A platinum-for-silicon substitution (Pt_Si) in 4H-SiC (4H polytype, hexagonal (h) Si site, charge -1, 3 unpaired electrons, no free-carrier scattering, 1e20 defects/cm³) was studied in HSE06 (partly with r²SCAN force constants) + T-matrix and Boltzmann transport (remark: the same calculation in r2SCAN missed its lab check on dopants that give free carriers; leaves out scattering by the defect's spin or reorientation; from a small supercell, whose images affect the defect strongly), where its mean phonon-defect scattering rate from the mass change alone (2 THz) equals 4.2 ns⁻¹, its mean phonon-defect scattering rate from the mass change alone (3 THz) equals 54 ns⁻¹, its mean phonon-defect scattering rate from the mass change alone (4 THz) equals 750 ns⁻¹, its mean phonon-defect scattering rate from the mass change alone (6 THz) equals 140 ns⁻¹, its mean phonon-defect scattering rate from the mass change alone (8 THz) equals 63 ns⁻¹ and its mean phonon-defect scattering rate from the mass change alone (12 THz) equals 69 ns⁻¹.